{"formula": "atomic hydrogen bound to Ir(211) in the presence of 1.6 preadsorbed acac ligands per nm²", "case": "1.82 nm² cell, acac: acetylacetonate", "xc": "RPBE//rev-vdW-DF2", "remark": "the same calculation in rev-vdW-DF2 missed its lab check on clean surfaces; the layer has a lower arrangement that the search missed; the search may have missed a lower arrangement of the layer", "reaction energy of formation from gaseous H₂ [eV]": -0.62}
{"formula": "N substituting for O near the a-SiO₂/a-InGaZnO₄ interface", "case": "5.5 Å into the amorphous SiO2 from interface 1, at a site bonded to 2 Si, Fermi level at the VBM of amorphous InGaZnO4, against N2 molecules and O2 molecules", "xc": "HISS", "remark": "one site in one model; not checked against measurements", "E_f (q = +1) [eV]": 4.19, "E_f (q = 0) [eV]": 5.48, "E_f (q = -1) [eV]": 9.00}
{"formula": "interstitial oxygen close to the interface of a-HfO₂ on 1L MoS₂", "case": "0.1 Å into the monolayer MoS2 from interface 1, bonded to 1 S at charge 0, bonded to 1 H + 1 Hf at charge -2, Fermi level at the VBM of monolayer MoS2, against O2 molecules", "xc": "HSE06+D3(BJ)", "remark": "one site in one model; not checked against measurements", "E_f (q = 0) [eV]": -0.83, "E_f (q = -1) [eV]": 1.20}
{"formula": "SiClCH2CHCH2 adsorbed on Ni/Si-terminated NiSi(010) (axes b < a < c)", "xc": "r2SCAN+rVV10//rev-vdW-DF2", "remark": "the same calculation in rev-vdW-DF2 missed its lab check", "formation energy referenced to gas-phase CH₄, SiH₄, HCl and H₂ [eV]": -0.26}
{"formula": "F on O's site in amorphous InGaZnO4", "case": "at an O site originally bonded to Ga at 1.84 Å, Ga at 1.88 Å, Zn at 2.03 Å, Fermi level at the conduction band minimum, against ½F2 and ½O2", "xc": "HSE", "remark": "a learned potential made the glass; not checked against measurements; one site in one model; includes a lasting rearrangement of the glass", "E_f (q = +1) [eV]": -0.74}
{"formula": "Al substituting for Zr near the a-ZrO₂/a-Al₂O₃ interface", "case": "4.7 Å into the amorphous ZrO2 from interface 1, at a site bonded to 6 O, Fermi level at the VBM of amorphous ZrO2, against fcc Al and hcp Zr", "xc": "HSE", "remark": "one site in one model; a hybrid's energy for a metal is a doubtful reference; not checked against measurements", "E_f (q = 0) [eV]": 4.52, "E_f (q = -1) [eV]": 5.35}
{"formula": "O_i near the SiO₂/Si₀.₅Ge₀.₅(001) interface, Si₀.₅Ge₀.₅ coherently strained to Si", "case": "1.9 Å into the amorphous SiO2 from interface 1, bonded to 2 Si at charge 0, Fermi level at the VBM of Si0.5Ge0.5, against O2 molecules", "xc": "HSE", "remark": "one site in one model; not checked against measurements", "E_f (q = 0) [eV]": -4.40}
{"formula": "Cu(P(CH3)3)Cp adsorbed on Al-terminated θ-CuAl2(001) precovered with 6.0 C2H5 per nm²", "case": "cell cross-section 1.83 nm^2", "xc": "rev-vdW-DF2", "remark": "this method missed its lab check on clean surfaces; the search may have missed a lower arrangement of the layer", "formation energy (against Cu(P(CH3)3)Cp(g)) [eV]": -0.58}
{"formula": "RuO(cymene) adsorbed on Ru(10-15) precovered with 8.9 O per nm²", "case": "1.69 nm² cell, cymene: p-cymene", "xc": "RPBE//rev-vdW-DF2", "remark": "the same calculation in rev-vdW-DF2 missed its lab check on clean surfaces; the layer rearranges into a higher form than its reference, and a lower one may exist; the layer has a lower arrangement that the search missed; the search may have missed a lower arrangement of the layer", "formation energy (reference phases: Ru(s), CH₄(g), H₂O(g), H₂(g)) [eV]": 11.24}
{"formula": "interstitial H near the interface of SiO2 on relaxed Si0.75Ge0.25(001)", "case": "8.6 Å into the Si0.75Ge0.25 from interface 1, bonded to 2 Si at charge +1, bonded to 1 Si at charge -1, Fermi level at the VBM of Si0.75Ge0.25, against H2 molecules", "xc": "HSE", "remark": "one site in one model; its depth differs with its charge; not checked against measurements", "E_f (q = -1) [eV]": 2.03}
{"formula": "SiH₂Cl on the Si-terminated (110) surface of Mo₃Si precovered with 5.9 I/nm²", "case": "cell cross-section 1.35 nm^2", "xc": "rev-vdW-DF2", "remark": "this method missed its lab check on clean surfaces", "formation energy relative to SiH₄(g), HCl(g) and H₂(g) [eV]": -0.38, "change in adsorbate binding energy from the clean surface (positive = weakened, negative = strengthened) [eV]": 1.60}
{"formula": "interstitial O near the interface of SiO2 on 4H-SiC(1-100)", "case": "4.7 Å into the amorphous SiO2 from interface 2, bonded to 1 O + 1 Si at charge 0, bonded to 2 Si at charge -2, Fermi level at the VBM of 4H-SiC, against O2 molecules", "xc": "r²SCAN", "remark": "one site in one model; not checked against measurements", "E_f (q = 0) [eV]": 1.36, "E_f (q = -1) [eV]": 2.07, "E_f (q = -2) [eV]": 3.09}